Within LDA, FePdCu2 in I-4m2 (spins up-up-down) is found to have a D(E) averaged from about 0.4 eV below to about 0.4 eV above EF of 0.837 states/eV per atom, a spin polarization around the Fermi energy of -19.08 %, a highest spin moment of any atom of 2.777 μ_B and a ΔE vs. the FM-start solution of 66.09 meV per Fe atom.
Within LAK, Zr2TiS4Se2 in P3m1, No. 156 (uniaxial ε_[11-20] = +3%, ε⊥ = 0) is found to have a calculated energy band gap of 0.3 eV.